Computed values

Ca4O3(OH)2 (space group P-3m1) was studied in r²SCAN+rVV10, where its mean electron mass equals 0.91 m_e.
Cs2RuBr2F4 (space group Fmmm) was studied in r²SCAN+rVV10, where its mean electron mass equals 14.00 m_e.
Within r²SCAN+rVV10, KLiHfCl<sub>6</sub> (space group P-31c) is found to have a mean electron mass of 17.00 m_e.
Eu<sub>2</sub>Ta<sub>2</sub>O<sub>7</sub>Cl<sub>2</sub> (space group C2/m) was studied in r²SCAN, where its mean electron mass equals 21.00 m_e.
K2UTiSe4 (space group P2/m) was studied in r²SCAN+rVV10, where its mean electron mass equals 1.20 m_e.
Within r²SCAN, RaLaZnRuO<sub>6</sub> (space group Cm) is found to have a mean electron mass of 6.20 m_e.
Cs4CaMn3Cl12 (space group Im-3m) was studied in r²SCAN+U+rVV10, where its mean electron mass equals 2.40 m_e.
Within r²SCAN+rVV10, C<sub>5</sub>H<sub>8</sub>N<sub>2</sub>O<sub>2</sub> (space group Pnma) is found to have a mean electron mass of 12.00 m_e.
C<sub>9</sub>H<sub>14</sub>O<sub>5</sub> (space group P2<sub>1</sub>) was studied in r²SCAN+rVV10, where its mean electron mass equals 21.00 m_e.
Within r²SCAN+rVV10, C<sub>10</sub>H<sub>10</sub>Br<sub>2</sub>N<sub>6</sub>O<sub>2</sub>Zn (space group P2<sub>1</sub>/m) is found to have a mean electron mass of 3.20 m_e.
Within r²SCAN+rVV10, TlAtBr<sub>2</sub> (space group R-3m) is found to have a mean electron mass of 0.59 m_e.
Within r²SCAN, AgCu<sub>2</sub>TaS<sub>4</sub> (space group P-42m) is found to have a mean electron mass of 1.20 m_e.
Li3Mg2BrO6 (space group C2/m) was studied in r²SCAN, where its mean electron mass equals 1.30 m_e.
Pb<sub>2</sub>CdBr<sub>6</sub> (space group P-3) was studied in r²SCAN+rVV10, where its mean electron mass equals 0.78 m_e.
Within r²SCAN, Li<sub>4</sub>CuOsO<sub>6</sub> (space group C2) is found to have a mean electron mass of 2.50 m_e.
Within r²SCAN, Cs<sub>3</sub>Er(PO<sub>4</sub>)<sub>2</sub> (space group P-3m1) is found to have a mean electron mass of 0.53 m_e.
BaPtSeO<sub>6</sub> (space group P312) was studied in r²SCAN, where its mean electron mass equals 1.30 m_e.
Be<sub>4</sub>TeO<sub>7</sub> (space group F-43m) was studied in r²SCAN, where its mean electron mass equals 0.35 m_e.
C16H22N2 (space group P-1) was studied in r²SCAN+rVV10, where its mean electron mass equals 5.00 m_e.
RbLi₂CuSe₂ (space group #139) was studied in r²SCAN+rVV10, where its mean electron mass equals 0.40 m_e.
C<sub>10</sub>H<sub>8</sub>F<sub>2</sub>O<sub>2</sub> (space group P-1) was studied in r²SCAN+rVV10, where its mean electron mass equals 10.00 m_e.
Y<sub>6</sub>MoO<sub>12</sub> (space group R-3) was studied in r²SCAN, where its mean electron mass equals 8.90 m_e.
Within r²SCAN, Pb3(SeO3)2Cl2 (space group C2/c) is found to have a mean electron mass of 0.48 m_e.
NaTlSrCl<sub>6</sub> (space group P-31c) was studied in r²SCAN+rVV10, where its mean electron mass equals 1.40 m_e.